{"compound": "Rb3KVCl6", "space_group": "R-3c", "method": "r²SCAN+U+rVV10 shifted to the HSE06 gap", "n(E ⊥ c) at 589 nm": 1.65, "nc(589 nm)": 1.66}
{"compound": "hexahydroborite (Ca[B(OH)₄]₂·2H₂O)", "method": "r²SCAN+rVV10", "C46 [GPa]": -6.4}
{"compound": "C14H17N3O2", "space_group": "P-1", "method": "r²SCAN+rVV10", "N 2p electron count per atom (filled states)": 3.8, "normalized first moment of the occupied N 2p projected density of states about the VBM [eV]": -4.24}
{"compound": "At5 B4 Ce4", "space_group": "C2/m", "method": "r²SCAN+rVV10", "⟨q_Bader⟩(Ce) [e]": 1.57, "⟨q_Bader⟩(B) [e]": -0.74, "⟨q_Bader⟩(At) [e]": -0.66}
{"compound": "La1 Pa1 Se4", "space_group": "P4/mmm", "method": "r²SCAN+rVV10", "valence-band hole effective mass within the ab plane [mₑ]": 0.32, "effective mass of holes in the c direction [mₑ]": 1.5}
{"compound": "Ba1 Ga2 Ir2", "space_group": "I4/mmm", "method": "r2SCAN", "principal component of the electric field gradient at the barium site [×10²¹ V/m²]": -16.9, "quadrupole asymmetry parameter for barium": 0.00, "Ba quadrupolar coupling magnitude [MHz]": 96.6, "position of the highest-frequency peak in the barium NQR spectrum [MHz]": 48.3, "principal component of the electric field gradient at the gallium site [×10²¹ V/m²]": 3.75, "quadrupole asymmetry parameter for gallium": 0.00}
{"compound": "Y4HfAs5", "space_group": "I4/m", "method": "r2SCAN", "principal component of the electric field gradient at the yttrium site [×10²¹ V/m²]": 1.81, "quadrupole asymmetry parameter for yttrium": 0.13, "principal component of the electric field gradient at the hafnium site [×10²¹ V/m²]": 12.9, "quadrupole asymmetry parameter for hafnium": 0.00, "Hf quadrupolar coupling magnitude [MHz]": 1049, "position of the highest-frequency peak in the hafnium NQR spectrum [MHz]": 225}
{"compound": "Cu1 Sb4 U2", "space_group": "P4̄m2", "method": "r2SCAN", "principal component of the electric field gradient at the copper site [×10²¹ V/m²]": 0.11, "quadrupole asymmetry parameter for copper": 0.00, "Cu quadrupolar coupling magnitude [MHz]": 0.574, "position of the highest-frequency peak in the copper NQR spectrum [MHz]": 0.287}
{"compound": "C3 Ga3 Hf2 Ta4", "space_group": "C2/c", "method": "r2SCAN", "shortest Ta–C distance [Å]": 2.16, "shortest Hf–C distance [Å]": 2.27, "shortest Ta–Ga distance [Å]": 2.81}
{"compound": "Y4As3P", "space_group": "Cmmm", "method": "r2SCAN", "remark": "metallic, and in good metals electrons carry most of the heat", "B/G ratio": 1.42, "longitudinal speed of sound [km s⁻¹]": 5.56, "transverse elastic wave velocity vt [km s⁻¹]": 3.36, "average sound speed v_avg [km s⁻¹]": 3.71, "Debye temperature θD [K]": 382, "κph,min [W m⁻¹ K⁻¹]": 0.82}
{"compound": "Pd3 Rh1 Si4", "space_group": "Pm", "method": "r2SCAN", "remark": "metallic, and in good metals electrons carry most of the heat", "B/G ratio": 2.30, "longitudinal speed of sound [km s⁻¹]": 6.02, "transverse elastic wave velocity vt [km s⁻¹]": 3.16, "average sound speed v_avg [km s⁻¹]": 3.53, "Debye temperature θD [K]": 431, "κph,min [W m⁻¹ K⁻¹]": 1.2}
{"compound": "Ca2 Pd1", "space_group": "I4/mcm", "method": "r2SCAN", "optical absorption per unit volume of a small spherical particle in water between 400 and 700 nm [μm²/μm³]": 49, "optical absorption per unit volume of a small spherical particle in water between 700 and 1350 nm [μm²/μm³]": 4.6}
{"compound": "LiCu3ZrSe4", "space_group": "P-43m", "method": "r²SCAN shifted to the HSE06 gap", "n(0)": 2.52, "optical permittivity ε_opt": 6.36, "optical constant n at 589 nm": 2.72, "constringence": 9.2, "direct absorption edge (α = 1 μm⁻¹) [eV]": 2.90, "calculated absorption onset energy minus bandgap [eV]": 0.23}
{"compound": "B4 Ga3 Pt9", "space_group": "P6̄2c", "method": "r2SCAN", "unscreened Drude plasma energy [eV]": 3.76, "unscreened plasma energy (minimum over polarisation directions) [eV]": 2.52, "lowest volume plasmon energy Ep [eV]": 20.89, "total solar absorptance of an opaque surface [%]": 46, "daylight transmittance of a 10 nm film [%]": 23, "spectral width of the indefinite-permittivity range [eV]": 0.00}
{"compound": "As3 Ru2 Sb1", "space_group": "Pm", "method": "r2SCAN", "mean Ru Bader volume [Å3]": 16.3, "mean Sb Bader volume [Å3]": 20.6, "mean As Bader volume [Å3]": 18.3}
{"compound": "As1 S1 Tb1", "space_group": "Pnma", "method": "r2SCAN", "S quadrupolar coupling magnitude [MHz]": 4.33, "position of the highest-frequency peak in the sulfur NQR spectrum [MHz]": 2.18}
{"compound": "Gd1 K1 Na1 Nb1 O5", "space_group": "P4/nmm", "method": "r2SCAN", "B/G ratio": 2.06, "longitudinal speed of sound [km s⁻¹]": 5.36, "transverse elastic wave velocity vt [km s⁻¹]": 2.91, "average sound speed v_avg [km s⁻¹]": 3.24, "Debye temperature θD [K]": 395, "κph,min [W m⁻¹ K⁻¹]": 1.0}
{"compound": "C₁₄H₁₇NO₃", "space_group": "Cc", "method": "r²SCAN+rVV10 shifted to the HSE06 gap", "n(0)": 1.74, "optical permittivity ε_opt": 3.01, "optical constant n at 589 nm": 1.78, "double refraction at long wavelengths": 0.218, "birefringence (λ = 589 nm)": 0.249, "constringence": 19}
{"compound": "Ba4 Hf1 N4", "space_group": "P1̄", "method": "r2SCAN", "convex hull distance ΔE_hull [meV atom⁻¹]": 17, "cohesive energy Ec [eV atom⁻¹]": 4.78, "mass per unit volume [g cm⁻³]": 6.47, "formation energy with SOC [eV atom⁻¹]": -1.038}
{"compound": "BiMgIn2O6", "space_group": "R3", "method": "r2SCAN", "electron effective mass in the ab plane [mₑ]": 0.64, "c-axis electron effective mass [mₑ]": 0.51}
{"compound": "Ag1 Br6 Na1 Np1", "space_group": "P3̄1c", "method": "HSE06", "calculated band-gap energy [eV]": 2.5}
{"compound": "Cu1 H3 Li2", "space_group": "C2/c", "method": "r²SCAN shifted to the HSE06 gap", "direct absorption edge (α = 1 μm⁻¹) [eV]": 3.09, "calculated absorption onset energy minus bandgap [eV]": 0.32, "direct absorption edge (α = 10 μm⁻¹) [eV]": 3.39, "589 nm absorption coefficient due to k-conserving transitions [per μm]": 0.00, "limiting efficiency of a 0.5-micrometre-thick solar cell based on the direct absorption spectrum [%]": 3.1}
{"compound": "Ga1 Pt1 Sc1 Y1", "space_group": "Amm2", "method": "r2SCAN", "interband part of Im ε(ω) at a photon energy of 3 eV": 9.5, "interband part of Im ε(ω) at a photon energy of 5 eV": 8.4}
{"compound": "Bi1 Na4 S8 Sc3", "space_group": "R3̄m", "method": "r2SCAN", "electron effective mass [mₑ]": 1.00}